Calculated properties

At the r2SCAN meta-GGA level, tetragonal SrCaF4 (I4_1/amd, #141) shows an optical dielectric constant of 2.18, an ε_ionic of 4.99, an optical refractive index of 1.48, a birefringence Δn of 0.001, a R (below Eg) of 0.037 and an electronic polarisability of 5.97 Å³ per formula unit.
At the r2SCAN meta-GGA level, tetragonal Ag5BiF8 (I-4m2, #119) (remark: has imaginary modes) shows an optical dielectric constant of 3.75, an ε_ionic of 10.2, an optical refractive index of 1.94, a birefringence Δn of 0.061, a R (below Eg) of 0.102 and an electronic polarisability of 23.7 Å³ per formula unit.